Simulation summary

Ge on the Si site (Ge_Si) (10-fold site) in AuCo₂Si₄ (R3̄m) (1 of 16 replaced) was studied in MS2, where its density of states within about 0.4 eV of the Fermi level equals 0.388 states/eV per atom. A neutral Sn-on-Ge antisite defect (Sn_Ge) (site 6 of 6) in Ge₃Sn (C2/m) (32-atom host supercell, Sn-rich regime) was studied in optB88-vdW (remark: doubtful: it includes the strain energy of another functional's geometry), where its defect formation energy equals 0.37 eV. Within DFT-LDA, Al₇As₂P₄Sb (R3m) is found to have a calculated gap between filled and empty levels of 0.120 eV. Co₂Ge₄Ti₂Zr (C2/m) was studied in r²SCAN, where its density of states within about 0.4 eV of the Fermi level equals 0.619 states/eV per atom and its energy of mixing from Co2Ti3Ge4 and Co2Zr3Ge4 in the C2/m structure equals -26.02 meV/atom. Within r²SCAN+rVV10, a neutral Cr monovacancy (V_Cr) in Cr₂Ir₉Ni (P4/mmm) (48-atom cell, μi = μi(pure element)) (remark: doubtful) is found to have a defect formation energy of 3.38 eV. Within SevenNet-l3i5+D3(BJ) (machine-learned potential), a neutral N monovacancy (V_N) (next to 4 Ga) in AsGa₄In₂N₅ (P3) (36-atom cell, μi = μi(pure element)) is found to have a defect formation energy of 2.75 eV. A neutral N interstitial in Ta6NbN7 (Amm2) (28-atom cell) was studied in HISS, where its density of states within about 0.4 eV of the Fermi level equals 0.114 states/eV per atom. A (110)-oriented surface of Mg₂SeTe (P4/mmm) (thickness t = 8.6 Å) was studied in HSE, where its calculated band gap equals 1.88 eV. Within r²SCAN+rVV10, a (110)-oriented surface of HfMoPdTi (P4mm) (thickness t = 6.8 Å) is found to have a density of states within about 0.2 eV of the Fermi level of 0.971 states/eV per atom. Ni on the Al site (Ni_Al) in pseudobrookite-type aluminium titanate (8.33% Ni substitution) was studied in r²SCAN (remark: doubtful: the run may have ended in a false, metastable or unconverged electronic or spin state), where its lattice constant a equals 3.596 Å, its lattice constant b equals 9.384 Å, its lattice constant c equals 9.690 Å, its mean distance from the doped site to its 6 nearest neighbours equals 1.995 Å and its change in volume per atom equals 0.718 %. Within r²SCAN, a (010)-oriented surface of FeIr₄Rh₃ (C2/m) (thickness t = 4.0 Å) (remark: doubtful) is found to have a mean distance to the nearest neighbour of 2.503 Å, a distance between the film's outermost nuclei of 2.507 Å and a shortest distance between two atoms of 2.378 Å. A (010)-oriented surface of C₅Hf₆O (C2/m) (thickness t = 14.6 Å) was studied in r²SCAN, where its surface energy equals 4.38 J/m².